Calculated properties

O-site N dopant in low-density a-InGaZnO4 (5.24 g/cc), oxygen position formerly bound to gallium (1.91 Å), zinc (1.95 Å) and indium (2.17 Å) by r²SCAN (remark: a learned potential made the glass; not checked against measurements, and a related check on crystals missed; a single hole may be bound too weakly; one site in one model; the holes would rather be in the valence band) -> effective correlation energy U 0.98 eV
gadolinium-doped wurtzite GaN (33.3% of cation sites), (0001) growth plane, +3% biaxial strain, disorder represented by a single quasi-random Ga32Gd16N48 supercell by r2SCAN+rVV10 -> mean Born effective charge of Ga (perpendicular to c) 2.78 e, mean Born effective charge of Ga (along c) 2.81 e, mean Born effective charge of Gd (perpendicular to c) 3.15 e, mean Born effective charge of Gd (along c) 3.60 e, mean Born effective charge of N (perpendicular to c) -2.90 e, mean Born effective charge of N (along c) -3.07 e
gas-phase reaction Al(CH3CH(CH3)O)Cl2 → AlHCl2 + CH3C(CH3)O by rev-vdW-DF2//PBE0-D3(BJ) (remark: not checked against measurements) -> reaction enthalpy at 298 K 161.6 kJ/mol
α-Al2O3 (#167), substitutional S on the O site, total magnetic moment 1 μB for q = +1 and 0 μB for q = 0 by HISS (remark: one charge is never the lowest (negative U)) -> mass-weighted displacement ΔQ between the charge states (+1/0) 1.36 amu^½ Å, largest displacement of an atom between the charge states (+1/0) 0.14 Å
monolayer of SnS2 atop a polar Ga2Se3 monolayer isostructural with α-In2Se3, 1×1 on 1×1 unit cells, mismatch taken up by the polar layer, its dipole directed away from SnS2, which is on the side with sixfold coordination by rev-vdW-DF2 (remark: not checked against measurements) -> valence band offset (SnS2's edge minus the polar layer's) -0.955 eV, valence band edge of SnS2 relative to the vacuum below the polar layer -5.666 eV, conduction band offset (SnS2's edge minus the polar layer's) -0.413 eV, conduction band edge of SnS2 relative to the vacuum below the polar layer -4.182 eV
La,Ga-codoped t-Hf0.5Zr0.5O2 (P42/nmc) with 3.12% La and 3.12% Ga on the cation sublattice and 1.56% of O sites vacant for charge compensation, unstressed, disorder represented by a single Hf15Zr15LaGaO63 quasirandom cell by r2SCAN+rVV10 -> effective coordination number of Ga 4.0, mean bond length of Ga 1.878 Å, effective coordination number of O 3.3, mean bond length of O 2.135 Å
AlHBr_ad → AlBr_ad + H_ad on Al-terminated γ-TiAl (110) by optB88-vdW//rev-vdW-DF2 (remark: this method puts whole depositions too far uphill) -> reaction energy (each species adsorbed separately) -0.47 eV
β-Si3N4(0001) surface terminated with 6.0 OH nm⁻² and 6.0 NH nm⁻², reaction O-H* + MoOF4 → O-MoOF3* + HF, 1.50 nm² supercell, gas pressure 10 Pa by transition-state theory on optB88-vdW//r2SCAN+rVV10 (remark: r2SCAN+rVV10 missed its lab check on sticking probabilities; from a constrained structure, not a true saddle; the slab has a lower form; with estimated vibrations) -> log10 of the reaction probability per collision (250 °C) -4.7
Si(111), with one H on each top Si atom, Si atom (in C3H9Si; bonded to 3 C, and to Si of the surface) of the adsorbed product of the step Si-H* + SiMe3(NMe2) → Si-SiMe3* + HNMe2, coverage 0.87 per nm² by r2SCAN+rVV10 (remark: the product may have lower forms) -> bond length Si-C 1.87 Å, bond length Si-Si (to the surface) 2.39 Å, height above the adsorbate-free surface's top heavy atom 2.5 Å
dissociative electron attachment to gas-phase SnCl3(NSi2H6) yielding SnCl2(NSi2H6)⁻ + Cl by r2SCAN-D4//ωB97X-D3(BJ) (remark: not checked against measurements) -> thermochemical threshold energy at 0 K -0.29 eV
gas-phase dissociative electron attachment e⁻ + ZrF3(NMe2) → ZrF2(NMe2) + F⁻ by B2GP-PLYP-D3(BJ)//ωB97X-D3(BJ) (remark: not checked against measurements) -> thermochemical threshold energy at 0 K 3.29 eV
bare Cu(111), reaction C2H5O* → C2H5* + O* at a full inhibitor layer of ethanol (bound by EtOH → C2H5O* + ½ H2; 4.7 per nm²), 1.48 nm² cell by r2SCAN+rVV10 -> Bader charge of the reacting Cu atom at the transition state 0.31 e, Bader charge of the reacting C atom at the transition state -0.01 e, Bader charge of the reacting O atom at the transition state -0.95 e
a 6-atom Co cluster on Ru(0001), lowest heaped or upright form by r2SCAN+rVV10 (remark: the program warned about an electronic state) -> shortest Co-Co distance within the cluster 2.23 Å, shortest distance to a surface Ru atom 2.44 Å, net Bader charge on the cluster 0.66 e, net Hirshfeld spin moment on the cluster 12.6 μB, adhesion energy against the free cluster frozen in this shape (positive if bound) 13.13 eV
Ag atom inserted into amorphous NbN, largest-void insertion with ionic relaxation, mean of the per-site values by r²SCAN (remark: this method missed its lab check; a learned potential made the glass; the glass settled further at some sites; other atoms move most in some hops; some hops don't start from their lowest state; single hops understate the barrier to diffusion) -> barrier of the easiest single hop 2.09 eV, solution energy at the easiest hop's saddle (against bulk Ag) 3.64 eV
anatase TiO2:In,P (1 In and 1 P at Ti sites, 8-formula-unit cell), most stable configuration found, fully relaxed cell, Cm symmetry, parent anatase axes a ≤ b by r2SCAN+rVV10 (remark: this method missed its lab check; the cell is polar, so this may be a frozen ferroelectric's response) -> soft-mode frequency along a 98 cm-1, soft-mode frequency along b 293 cm-1, soft-mode frequency along c 233 cm-1, soft-mode share of the ionic permittivity along a 0.12, soft-mode share of the ionic permittivity along b 0.34, soft-mode share of the ionic permittivity along c 0.27
amorphous indium gallium zinc oxide with an atomic ratio of In:Ga:Zn = 2:1:1, O atom (neighbours Ga at 1.81 Å (which has 4 O), Zn at 1.93 Å (4 O), In at 2.12 Å (6 O)), quenched structure 4 without defects, reorganized into a lower-energy form, spectrum broadened by 1 eV, energy scale aligned using the measured ZnO peak by r2SCAN with a full core hole (remark: such values missed their lab check; a learned potential made the glass) -> onset of the O K-edge absorption (where the cross-section reaches 0.25 Mb) 531.93 eV, centroid of the O K-edge absorption (over 528 to 548 eV) 538.43 eV, peak energy of the O K-edge absorption (1st of 2 peaks) 534.2 eV, peak energy of the O K-edge absorption (2nd of 2 peaks) 543.3 eV